Rb2InBiIBr5 in P1, on the lattice of K2InBiIBr5
functional: DFT (PBEsol)
average nearest-neighbor distance: 2.992 Å
average distance from the Rb site to its 6 nearest neighbors: 3.511 Å

wurtzite ZnTe in P63mc, +1.12% shear strain between [0001] and [1-100]
functional: DFT (r2SCAN)
average nearest-neighbor distance: 2.644 Å
shortest Zn–neighbor distance in the first coordination shell: 2.643 Å
d_max from Zn to its first coordination shell: 2.652 Å

Mg3Pt2Au in P4/mmm, tetragonal
functional: DFT (r2SCAN)
average nearest-neighbor distance: 2.745 Å
cell length a: 3.036 Å
unit-cell parameter c: 10.50 Å
average first-shell bond length around the Mg site: 2.917 Å

ScZr3 in P-6m2, hexagonal, fixed YZr3 cell
functional: DFT (r2SCAN)
average nearest-neighbor distance: 3.244 Å
average distance from the Sc site to its 12 nearest neighbors: 3.322 Å

Ti10CdIn in C2/m, monoclinic, ε = -3% along [100], all other strain components zero
functional: DFT (r2SCAN)
average nearest-neighbor distance: 2.838 Å
shortest Cd–neighbor distance in the first coordination shell: 2.897 Å
d_max from Cd to its first coordination shell: 2.960 Å

FeSeS in Pmn21, orthorhombic, shear strain of +2.25% between the [010] and [001] directions
functional: DFT (r2SCAN)
average nearest-neighbor distance: 2.269 Å
shortest S–neighbor distance in the first coordination shell: 2.212 Å
d_max from S to its first coordination shell: 2.403 Å

Ta2NbCN2 in Pm, monoclinic, shear strain of +4.5% between the [100] and [010] directions
functional: DFT (r2SCAN)
average nearest-neighbor distance: 2.074 Å
shortest Ta–neighbor distance in the first coordination shell: 2.029 Å
d_max from Ta to its first coordination shell: 2.217 Å

MgSn2 in C2/c, monoclinic, fixed MgIn2 cell
functional: DFT (PBEsol)
average nearest-neighbor distance: 3.123 Å
average distance from the Sn site to its 10 nearest neighbors: 3.164 Å

MgP2O6 in P-31m, on the lattice of MgAs2O6
functional: hybrid DFT (HSE06)
average nearest-neighbor distance: 1.812 Å
average distance from the P site to its 6 nearest neighbors: 1.757 Å

ZrVB4 in Immm, orthorhombic, fixed TaVB4 cell
functional: DFT (r2SCAN)
average nearest-neighbor distance: 1.947 Å
average distance from the Zr site to its 12 nearest neighbors: 2.379 Å

AgPt3 in Pmmm, orthorhombic, fixed RhPt3 cell
functional: DFT (r2SCAN)
average nearest-neighbor distance: 2.732 Å
average distance from the Ag site to its 12 nearest neighbors: 2.775 Å

IrAl2 in Immm, orthorhombic, fixed NiAl2 cell
functional: DFT (PBEsol)
average nearest-neighbor distance: 2.574 Å
average distance from the Ir site to its 10 nearest neighbors: 2.597 Å